First-principles data

defect chalcopyrite CdAl₂Te₄
functional: r²SCAN+rVV10
modulus of rigidity: 18 GPa
Young's modulus (Y): 46 GPa

Mg₁₂Zn₃TcTe₁₆ in No. 217
functional: r²SCAN+rVV10
modulus of rigidity: 14 GPa
Young's modulus (Y): 38 GPa

Zr₃Ni₃Sb₄ in No. 220
functional: r²SCAN
modulus of rigidity: 69 GPa
Young's modulus (Y): 176 GPa

In₃Al₇Sb₁₀ in No. 21
functional: r²SCAN+rVV10
modulus of rigidity: 29 GPa
Young's modulus (Y): 73 GPa

YScIr₂ in No. 225
functional: r²SCAN
modulus of rigidity: 31 GPa
Young's modulus (Y): 86 GPa

MgNiPt₄Zn₄ in No. 2
functional: r²SCAN
modulus of rigidity: 66 GPa
Young's modulus (Y): 177 GPa

ScHfTi2N4 in P63/mmc
functional: r²SCAN
modulus of rigidity: 184 GPa
Young's modulus (Y): 450 GPa

Ba₆CdNi₂W₃O₁₈ in No. 164
functional: r²SCAN
modulus of rigidity: 70 GPa
Young's modulus (Y): 179 GPa

W2FeGe6 in Immm
functional: r²SCAN
modulus of rigidity: 106 GPa
Young's modulus (Y): 259 GPa

Ba₅Zn₃O in No. 129
functional: r²SCAN+rVV10
modulus of rigidity: 15 GPa
Young's modulus (Y): 37 GPa

tantalum pentoxide in No. 74
functional: r²SCAN+rVV10
modulus of rigidity: 37 GPa
Young's modulus (Y): 99 GPa
observed: Ta2O5 (phase not stated): shear modulus = 58 GPa (effective C44 of textured sputtered film, surface acoustic waves), Young's modulus = 117 GPa (solid (dense) thin film)

YScAl in No. 62
functional: r²SCAN
modulus of rigidity: 37 GPa
Young's modulus (Y): 92 GPa

Sc₃ThZrCN₄ in No. 11
functional: r²SCAN
modulus of rigidity: 113 GPa
Young's modulus (Y): 280 GPa

Rb₂Cu₂HfSe₄ in No. 132
functional: r²SCAN
modulus of rigidity: 17 GPa
Young's modulus (Y): 44 GPa

L12 Pd₃Au
functional: r²SCAN
modulus of rigidity: 48 GPa
Young's modulus (Y): 131 GPa

SrCuZnGaS₄ in No. 82
functional: r²SCAN
modulus of rigidity: 19 GPa
Young's modulus (Y): 52 GPa

bismuth oxide in No. 227
functional: r²SCAN+rVV10
modulus of rigidity: 22 GPa
Young's modulus (Y): 55 GPa
observed: Bi2O3 (β (tetragonal)): Young's modulus = 90 GPa (490 nm film on fused quartz, (021) oriented, nanoindentation)

Ba₄CuNiTi₂O₁₂ in No. 8
functional: r²SCAN
modulus of rigidity: 63 GPa
Young's modulus (Y): 159 GPa

Y₃Ni₂RhAs₃ in No. 63
functional: r²SCAN
modulus of rigidity: 51 GPa
Young's modulus (Y): 134 GPa

Ba3CoTa2O9 in P-3m1
functional: r²SCAN+U
modulus of rigidity: 80 GPa
Young's modulus (Y): 203 GPa

NbAl₁₂ in No. 204
functional: r²SCAN
modulus of rigidity: 27 GPa
Young's modulus (Y): 74 GPa

TlIr₃O₆ in No. 63
functional: r²SCAN
modulus of rigidity: 25 GPa
Young's modulus (Y): 68 GPa

KNaAl₂Te₂S₂ in No. 2
functional: r²SCAN+rVV10
modulus of rigidity: 11 GPa
Young's modulus (Y): 28 GPa

Y₃NiSi₃ in No. 12
functional: r²SCAN
modulus of rigidity: 65 GPa
Young's modulus (Y): 160 GPa